{"formula": "samarium digermanate", "sg": "C2/m", "xc": "r2SCAN", "modulus of rigidity [GPa]": 43, "Young's modulus E [GPa]": 116}